Zn3Al12Ge in P4/mmm by DFT (r2SCAN) -> B0 87 GPa
YSiS3 in P21/c by DFT (r2SCAN) -> B0 54 GPa
FeRh5Ga6 in Immm by DFT (r2SCAN) -> B0 194 GPa
YIn7 in Fm-3m by DFT (r2SCAN) -> B0 50 GPa
YRu2P2 in I4/mmm by DFT (r2SCAN) -> B0 171 GPa
NdPtSi in I41md by DFT (r2SCAN) -> B0 124 GPa
BaPd2In5 in Immm by DFT (r2SCAN) -> B0 61 GPa
K4UO2(PO4)2 in P42/nmc by DFT (r2SCAN) -> B0 54 GPa